Computed values

We ran r2SCAN on KHg4Sb3 (R-3m) and found that its V/N is 32.8 Å^3/atom.
When TlU2O6 (Cmme) is calculated with r2SCAN, the V/N is 17.2 Å^3/atom.